According to r2SCAN with half a core hole, an O atom (neighbours In at 2.15 Å (which has 6 O), In at 2.15 Å (5 O), In at 2.22 Å (6 O), In at 2.60 Å (5 O)) in amorphous form of In2O3 (defect-free, melt-quenched sample 1, broadened by 1 eV, energy scale aligned to the experimental peak of ZnO) (remark: not checked against measurements; a learned potential made the glass) has an O K-edge σ_abs at peak 1 of 3 of 1.02 Mb, an O K-edge absorption cross section at the 2nd of 3 peaks of 0.98 Mb and a photoabsorption cross-section σ at the 3rd of 3 O K-edge peaks of 0.94 Mb.